Formula & Case & Method & Remark & Result \\
\hline
La-doped In$_{2}$O$_{3}$ (Ia-3, 4.8×10²⁰ cm⁻³, 1.56% of In sites substituted) & periodic array of neutral dopants, site beside 6 O, at the undoped r2SCAN lattice, a competing form, moved to the site beside 6 O, site symmetry -3 & r2SCAN & not checked against measurements & total-energy difference relative to the preferred form with 2 site symmetry 0.04 eV; average distance from La to its nearest neighbors 2.375 Å; La displacement from the substitutional site 0.00 Å \\
substitutionally In-doped Zn$_{2}$SnO$_{4}$ (P$_{4122}$) (12.5% of Zn sites, 3.1×10²¹ cm⁻³) & periodic array of neutral dopants, site beside 4 O, at the undoped r2SCAN lattice, a competing form, moved to the site beside 6 O, site symmetry 2 & r2SCAN & not checked against measurements & total-energy difference relative to the preferred form with 2 site symmetry 0.08 eV; average distance from In to its nearest neighbors 2.158 Å; distance from In to its closest neighboring atom 2.112 Å; largest first-shell In–neighbor separation 2.209 Å; In displacement from the substitutional site 0.01 Å \\
substitutionally W-doped Zn$_{2}$SnO$_{4}$ (P$_{4122}$) (6.25% of Zn sites, 1.5×10²¹ cm⁻³) & periodic array of neutral dopants, site beside 6 O, at the undoped r2SCAN lattice, lowest competing form, site symmetry 1 & r2SCAN & not checked against measurements & total-energy difference relative to the preferred form with 2 site symmetry 0.65 eV; average distance from W to its nearest neighbors 2.127 Å; distance from W to its closest neighboring atom 1.822 Å; largest first-shell W–neighbor separation 2.355 Å; W displacement from the substitutional site 0.33 Å \\